First-principles data

elemental gallium [Cmce] by SevenNet-0 (machine-learned potential) (remark: doubtful: it relaxed to a cell whose proportions differ from the given one's by over 8%) → lowest optical phonon frequency at Γ (imaginary shown as negative) 56.06 cm-1
V3Se4 [C2/m] by DFT (PBE) → DOS within ~0.2 eV of E$_{F}$ 0.464 states/eV per atom, spin polarization near E$_{F}$ 19.83 %, maximum spin magnetic moment on a single atom 2.239 μB
Ni$_{2}$SSe [R$\bar{3}$m] by DFT (PBEsol) → DOS within ~0.2 eV of E$_{F}$ 0.639 states/eV per atom, mean magnitude of the group velocity on the Fermi surface 4.949 10⁵ m/s, shear modulus (VRH average) 44.23 GPa, aggregate Young's modulus Y (VRH) 120.5 GPa, elastic stiffness coefficient c$_{11}$ 208.3 GPa, elastic stiffness coefficient c$_{12}$ 113.8 GPa
Si$_{2}$CGe [P3m1], +1% biaxial strain in the (0001) plane by DFT (PBEsol) → DOS within ~0.4 eV of E$_{F}$ 0.219 states/eV per atom, elastic strain energy 1.254 meV atom⁻¹, mean biaxial stress (tension positive) 1.393 GPa
AsB$_{3}$O$_{6}$ [C2], +3% uniaxial strain along [001] by DFT (r2SCAN) → hole effective mass m$_{h}$* harmonically averaged over directions 3.543 m₀, elastic strain energy 4.253 meV atom⁻¹, uniaxial tensile stress (negative in compression) 4.607 GPa
gallium indium nitride (Ga$_{2}$InN$_{3}$) [P6$_{3}$mc] by PET-OMat-S (machine-learned potential) → enthalpy of formation -0.27 eV atom⁻¹
strontium silver silicide (SrAg$_{2}$Si$_{2}$) [I4/mmm] by PET-MAD-S 1.6 (machine-learned potential) → lowest optical phonon frequency at Γ (imaginary shown as negative) 89.32 cm-1
La-In-Sn compound LaIn$_{2}$Sn [P4/mmm], +1.5% biaxial strain in the (110) plane by MACE-MPA-0 (machine-learned potential) → elastic strain energy 3.524 meV atom⁻¹, mean biaxial stress (tension positive) 1.337 GPa